{"formula": "InSbCl6", "sg": "No. 149", "xc": "HSE06+D3", "wavenumber of the lowest-lying optical phonon at the Brillouin zone centre (negative if imaginary) [1/cm]": 18.92}
{"formula": "BaCdPt2O6 (barium cadmium platinum oxide)", "sg": "No. 38", "xc": "MACE-MPA-0 (machine-learned potential)", "wavenumber of the lowest-lying optical phonon at the Brillouin zone centre (negative if imaginary) [1/cm]": 59.98}
{"formula": "BaAlGaTe4 (barium aluminum gallium telluride)", "sg": "No. 111", "xc": "r²SCAN", "wavenumber of the lowest-lying optical phonon at the Brillouin zone centre (negative if imaginary) [1/cm]": 31.26, "mean clamped-ion dielectric constant": 6.579, "direction-averaged n(0)": 2.565}
{"formula": "Mg3HgSe4 (magnesium mercury selenide)", "sg": "No. 215", "xc": "GGA-PBEsol", "wavenumber of the lowest-lying optical phonon at the Brillouin zone centre (negative if imaginary) [1/cm]": 38.49, "mean clamped-ion dielectric constant": 6.119, "directionally averaged lattice thermal conductivity κ_L at 300 K [W/m-K]": 3.055, "average lattice thermal conductivity of the isotopically pure crystal at 300 K [W/m-K]": 3.125, "direction-averaged n(0)": 2.474, "optical anisotropy Δn (n_e − n_o)": 0.000}
{"formula": "AgCd2AlSe4 (silver cadmium aluminum selenide)", "sg": "No. 121", "xc": "N12", "wavenumber of the lowest-lying optical phonon at the Brillouin zone centre (negative if imaginary) [1/cm]": 36.64}
{"formula": "Ca2PbBr6 (calcium lead bromide)", "sg": "No. 12", "case": "(001) biaxial strain, ε = -1.2%", "xc": "HSE06+D3(BJ)", "wavenumber of the lowest-lying optical phonon at the Brillouin zone centre (negative if imaginary) [1/cm]": 14.50}
{"formula": "HfW2O8 (hafnium tungsten oxide)", "sg": "No. 164", "case": "(0001) biaxial strain, ε = +1.6%", "xc": "HSE06+D3", "wavenumber of the lowest-lying optical phonon at the Brillouin zone centre (negative if imaginary) [1/cm]": 60.66}
{"formula": "KRbMg3GeP4", "sg": "No. 3", "case": "[001] axis strained uniaxially by -1.2%", "xc": "PET-MAD-S 1.6+D3(BJ) (machine-learned potential)", "wavenumber of the lowest-lying optical phonon at the Brillouin zone centre (negative if imaginary) [1/cm]": 66.19}
{"formula": "InGa5As5Sb", "sg": "No. 156", "xc": "GFN1-xTB (tight binding)", "wavenumber of the lowest-lying optical phonon at the Brillouin zone centre (negative if imaginary) [1/cm]": 23.49}
{"formula": "Rb2NaLuF6 (rubidium sodium lutetium fluoride)", "sg": "No. 87", "xc": "r²SCAN", "wavenumber of the lowest-lying optical phonon at the Brillouin zone centre (negative if imaginary) [1/cm]": 19.19, "mean clamped-ion dielectric constant": 2.075, "direction-averaged n(0)": 1.440, "optical anisotropy Δn (n_e − n_o)": 0.000}
{"formula": "ZrNI", "sg": "No. 129", "xc": "HSE06+D3(BJ)", "wavenumber of the lowest-lying optical phonon at the Brillouin zone centre (negative if imaginary) [1/cm]": 34.30}
{"formula": "LiZrIrSi (lithium zirconium iridium silicide)", "sg": "No. 216", "xc": "PET-MAD-S 1.6 (machine-learned potential)", "wavenumber of the lowest-lying optical phonon at the Brillouin zone centre (negative if imaginary) [1/cm]": 170.2}
{"formula": "Zr-Ru-Pd compound Zr4RuPd", "sg": "No. 123", "xc": "HSE", "wavenumber of the lowest-lying optical phonon at the Brillouin zone centre (negative if imaginary) [1/cm]": 74.91}
{"formula": "Al2PAs", "sg": "No. 156", "case": "(0001) biaxial strain, ε = -2.4%", "xc": "GFN1-xTB (tight binding)", "wavenumber of the lowest-lying optical phonon at the Brillouin zone centre (negative if imaginary) [1/cm]": 61.99}
{"formula": "CuAg2SnSe4 (copper silver tin selenide)", "sg": "No. 82", "xc": "PET-OMat-S (machine-learned potential)", "wavenumber of the lowest-lying optical phonon at the Brillouin zone centre (negative if imaginary) [1/cm]": 38.80}
{"formula": "Y2SSe2", "sg": "R-3m", "xc": "DFT-LDA", "wavenumber of the lowest-lying optical phonon at the Brillouin zone centre (negative if imaginary) [1/cm]": 60.38}